Computed values

compound; space group; system; experiment; method; remark; result
Au2Ag7Sn3; Amm2, orthorhombic; -; -; r2SCAN meta-GGA; -; mean density of states in a window of roughly ±0.4 eV centred on EF 0.270 states/eV per atom
ordered Sn0.25Si0.75; C2/m, monoclinic; -; -; GFN1-xTB (tight binding); -; "G_VRH 36.20 GPa; E_VRH 94.90 GPa; isotropic Poisson ratio (VRH) 0.311; empirical Vickers hardness estimate 5.466 GPa; isotropic aggregate VP 6.125 km s⁻¹; vt (polycrystal) 3.209 km s⁻¹"
Ta2NbN3; R32, rhombohedral; -; -; DFT (PBE); -; calculated E_gap (HOMO-LUMO) 0.000 eV
(010)-oriented Ga3Sn surface; Cm, monoclinic; 5.2 Å film; -; DFT (PBE); -; vacuum work function 4.34 eV
InAlS3; R-3, rhombohedral; Cd_In center, 25% Cd; -; r2SCAN meta-GGA; -; "calculated largest gap near EF 1.879 eV; calculated E_gap (HOMO-LUMO) 0.000 eV"
(10-10)-oriented SiC surface; P63/mmc, hexagonal; 12.4 Å film; SiC (phase not stated): work function 4.4 eV; r²SCAN+D3(BJ); -; vacuum work function 6.08 eV
Ti2HfCN2; I4/mmm, tetragonal; -; -; PET-MAD-S 1.6 (machine-learned potential); -; lowest q = 0 optical phonon frequency ν_opt (minus sign if imaginary) 162.1 cm^-1
HfZrS3Se; Cm, monoclinic; nanosheet, 2 layers; -; LAK; -; ionization potential (IP) 6.42 eV
PtPdF8; C2, monoclinic; -; -; HSE06@PBE; -; calculated minimum direct energy gap 2.440 eV
(100)-oriented AlSb surface; I-4m2, tetragonal; 5.5 Å film; -; DFT (PBE); -; mean density of states in a window of roughly ±0.2 eV centred on EF 0.315 states/eV per atom
(110)-oriented rock-salt SnSe surface; Fm-3m, cubic; 18.9 Å film; -; WC; doubtful: it includes the strain energy of another functional's geometry; specific surface energy 0.42 J/m^2
(100)-oriented ordered Hf0.5Zr0.5O2 surface; Pmmn, orthorhombic; 3.5 Å film; -; PBE0@PBE; -; ionization potential (IP) 7.53 eV
(11-20)-oriented CuPt-ordered In0.5Ga0.5P surface; -; 8.1 Å film; -; DFT-LDA; -; ionization potential (IP) 5.51 eV
ordered Ga0.5Al0.5Sb; C2, monoclinic; -; -; DFT (PBE); -; "cell length a 6.227 angstrom; b 6.215 angstrom; cell parameter along the c axis 6.226 angstrom; ρ 4.689 g/cc; ⟨dNN⟩ 2.694 angstrom; average bond length from Ga to its 4 closest atoms 2.694 angstrom"
Sc2AlInN4; Cm; -; -; BLYP; -; calculated electronic band gap 1.37 eV
(001)-oriented α-cristobalite GeO2 surface; P41212, tetragonal; 10.8 Å film; -; DFT (PBEsol); -; specific surface energy 1.54 J/m^2
ordered Sn0.4Si0.6C; R3m, rhombohedral; Ga_Si center (site 2 of 3), 1 in 9; -; MACE-MPA-0+D3(BJ) (machine-learned potential); -; substitution energy E_sub 0.94 eV
ferroelectric LiTaO3; R3c; -; density 7.45 g/cm³ (3m, single crystal), a = 5.153, c = 13.78 Å (rhombohedral perovskite); r2SCAN meta-GGA; -; "ρ 7.452 g/cc; ⟨dNN⟩ 1.936 angstrom; cell length a 5.137 angstrom; cell parameter along the c axis 13.80 angstrom; average bond length from Ta to its 6 closest atoms 1.992 angstrom"
(010)-oriented GeSi2 surface; Imm2, orthorhombic; 5.9 Å film, hydrogen-capped; -; DFT (PBE); -; EA 3.35 eV
BiSbSe3; -; neutral Se vacancy (next to 3 Bi and 3 Sb) in a sheet, 35-atom cell; -; WC; doubtful; EA 4.75 eV
Hf2CN; P4/mmm, tetragonal; -; -; PW91; doubtful: it includes the strain energy of another functional's geometry; formation energy referenced to the Fm-3m phases of HfN and HfC -66.73 meV/atom
(11-20)-oriented ordered In0.6Al0.4P surface; R3m, rhombohedral; 6.1 Å film; -; PET-OMat-S (machine-learned potential); -; specific surface energy 0.68 J/m^2
IrO2; Cmmm; neutral O vacancy (site 1 of 2), under +1% of biaxial strain in the (110) plane, 24-atom cell; -; DFT (PBEsol); -; mean density of states in a window of roughly ±0.4 eV centred on EF 0.498 states/eV per atom
K2PO3F; Pnma, orthorhombic; V_K× center (8-fold site), 28-atom cell; -; r2SCAN meta-GGA; -; "average outward relaxation of the first-neighbor shell around the defect 0.082 angstrom; maximum atomic displacement in the host lattice 0.181 angstrom"
(100)-oriented BaLi2GeS4 surface; I-42m, tetragonal; 6.7 Å film; -; PET-OMAD-S (machine-learned potential); -; specific surface energy 0.42 J/m^2
ScInAl2O6; R3; -; -; DFT (PBEsol); -; cell volume per atom 10.3 A^3/atom
(110)-oriented ordered Sc0.75In0.25N surface; P4/mmm, tetragonal; 9.1 Å film; -; DFT (PBE); -; calculated minimum direct energy gap 1.088 eV
ordered Hf0.75Ti0.25C; R-3m, rhombohedral; B_i× center, 32-atom cell, from the pure elements; -; PET-OMat-S (machine-learned potential); -; formation energy 2.65 eV
Mn3FeTe4; P-3m1; -; -; DFT (PBEsol); -; calculated electronic band gap 0.00 eV
Li4Cd2SiGeO8; Pm, monoclinic; V_Cd× center (site 1 of 2), 32-atom cell; -; DFT (PBE); -; "total spin magnetic moment of the cell 2 μ_B; largest local magnetic moment (spin contribution) 0.327 μ_B"
ordered W0.5Mo0.5S2; Cm, monoclinic; -; -; PET-OMat-S+D3(BJ) (machine-learned potential); -; cell volume per atom 17.6 A^3/atom
epsilon-TaN; P-62m, hexagonal; O_N center, 1 in 18; -; DFT (PBEsol); -; mean density of states in a window of roughly ±0.4 eV centred on EF 0.148 states/eV per atom